First-principles data

- orthorhombic CdCu2Nd2 (Cmmm): r2SCAN worst-axis ρ0λ 18.0 ×10⁻¹⁶ Ω m²
- tetragonal ordered Zr0.25Ti0.75Ni3 (P4/mmm): r2SCAN average volume per atom 11.8 Å^3/atom